## TiSi (titanium monosilicide) [No. 65], (100) facet, 12.6 Å thick film
r2SCAN meta-GGA results
average nearest-neighbor distance: 2.624 Å
distance between the top and bottom atomic planes of the slab: 10.98 Å
closest atom–atom distance: 2.602 Å

## Cu2Ge [P4/nmm], neutral Cu-on-Ge antisite, 24-atom cell, Cu-rich
DFT (PBEsol) results
formation enthalpy: 0.8 eV